Formula	Symmetry	Theory	Result
BaNd2In2O7	P42/mnm	DFT-r2SCAN	single-axis rms displacement u_rms (Ba, 298 K) 0.094 Å; single-axis rms displacement u_rms (Nd, 298 K) 0.069 Å; single-axis rms displacement u_rms (In, 298 K) 0.063 Å; single-axis rms displacement u_rms (O, 298 K) 0.093 Å
HgMg3Se4	P-43m	r²SCAN+rVV10	single-axis rms displacement u_rms (Mg, 298 K) 0.134 Å; single-axis rms displacement u_rms (Hg, 298 K) 0.165 Å; single-axis rms displacement u_rms (Se, 298 K) 0.127 Å
NbLaCa2O6	R3	DFT-r2SCAN	single-axis rms displacement u_rms (Ca, 298 K) 0.087 Å; single-axis rms displacement u_rms (La, 298 K) 0.086 Å; single-axis rms displacement u_rms (Nb, 298 K) 0.068 Å; single-axis rms displacement u_rms (O, 298 K) 0.095 Å
Al5CuTe8	C2	r²SCAN+rVV10	single-axis rms displacement u_rms (Cu, 298 K) 0.134 Å; single-axis rms displacement u_rms (Al, 298 K) 0.112 Å; single-axis rms displacement u_rms (Te, 298 K) 0.109 Å
SnBa2Te3	P-3m1	r²SCAN+rVV10	single-axis rms displacement u_rms (Ba, 298 K) 0.114 Å; single-axis rms displacement u_rms (Sn, 298 K) 0.193 Å; single-axis rms displacement u_rms (Te, 298 K) 0.116 Å
ZnTbCsSe3	Cmcm	r²SCAN+rVV10	single-axis rms displacement u_rms (Cs, 298 K) 0.148 Å; single-axis rms displacement u_rms (Tb, 298 K) 0.101 Å; single-axis rms displacement u_rms (Zn, 298 K) 0.116 Å; single-axis rms displacement u_rms (Se, 298 K) 0.104 Å
AlGaN2	Pmc2_1	DFT-r2SCAN	single-axis rms displacement u_rms (Ga, 298 K) 0.056 Å; single-axis rms displacement u_rms (Al, 298 K) 0.056 Å; single-axis rms displacement u_rms (N, 298 K) 0.060 Å
Ga4Co3	R-3m	DFT-r2SCAN	single-axis rms displacement u_rms (Co, 298 K) 0.073 Å; single-axis rms displacement u_rms (Ga, 298 K) 0.076 Å
La3MnInS7	P63	DFT-r2SCAN	single-axis rms displacement u_rms (La, 298 K) 0.098 Å; single-axis rms displacement u_rms (Mn, 298 K) 0.107 Å; single-axis rms displacement u_rms (In, 298 K) 0.104 Å; single-axis rms displacement u_rms (S, 298 K) 0.100 Å
FrLiPo	P4/nmm	r²SCAN+rVV10	single-axis rms displacement u_rms (Fr, 298 K) 0.160 Å; single-axis rms displacement u_rms (Li, 298 K) 0.172 Å; single-axis rms displacement u_rms (Po, 298 K) 0.139 Å
germanium(II) iodide (GeI2)	P6_3mc	r²SCAN+rVV10	single-axis rms displacement u_rms (Ge, 298 K) 0.162 Å; single-axis rms displacement u_rms (I, 298 K) 0.129 Å
MnTlF4	C2/c	r²SCAN+U	single-axis rms displacement u_rms (Tl, 298 K) 0.165 Å; single-axis rms displacement u_rms (Mn, 298 K) 0.096 Å; single-axis rms displacement u_rms (F, 298 K) 0.143 Å
CdBeGe2P4	I-4	DFT-r2SCAN	single-axis rms displacement u_rms (Be, 298 K) 0.096 Å; single-axis rms displacement u_rms (Cd, 298 K) 0.097 Å; single-axis rms displacement u_rms (Ge, 298 K) 0.079 Å; single-axis rms displacement u_rms (P, 298 K) 0.081 Å
Na3Fe(PO4)2	C2/c	r²SCAN+U	single-axis rms displacement u_rms (Na, 298 K) 0.137 Å; single-axis rms displacement u_rms (Fe, 298 K) 0.075 Å; single-axis rms displacement u_rms (P, 298 K) 0.074 Å; single-axis rms displacement u_rms (O, 298 K) 0.103 Å
VCrF6	R-3	r²SCAN+U	single-axis rms displacement u_rms (Cr, 298 K) 0.069 Å; single-axis rms displacement u_rms (V, 298 K) 0.069 Å; single-axis rms displacement u_rms (F, 298 K) 0.099 Å
K5NaCe2S6O24	C2/m	r²SCAN+U	single-axis rms displacement u_rms (K, 298 K) 0.148 Å; single-axis rms displacement u_rms (Na, 298 K) 0.118 Å; single-axis rms displacement u_rms (Ce, 298 K) 0.088 Å; single-axis rms displacement u_rms (S, 298 K) 0.094 Å; single-axis rms displacement u_rms (O, 298 K) 0.123 Å